Calculated properties

* Si(111) capped by a monolayer of F, one on each topmost Si, etch step (*Si)3Si• + XeF2(g) → (*Si)3SiF + XeF(g) (the dangling bond taking F from XeF2), 1.15 nm² cell: HSE06-D3(BJ)//r2SCAN+rVV10 (remark: not checked against measurements) energy of adsorption before the reaction step (negative if bound) -0.18 eV, energy of the separated products relative to the separated reactants -3.14 eV, energy of the adsorbed products relative to the separated reactants, before desorption -3.28 eV, ΔE_des of the gaseous product 0.14 eV